PBE run on hexagonal WO3 (P6/mmm), (11-20) surface, 4.9 Å film finished: work function Φ = 5.7 eV [experimental value: WO3 (P21/c): work function 5.7 eV]